Computed values

crystal, theory, shortest film–substrate distance [Å], interface dipole potential [eV]
"In4Sn3O12(001) covered by NiAl(111), coincidence cell 2", r2SCAN+rVV10, 1.72, -0.645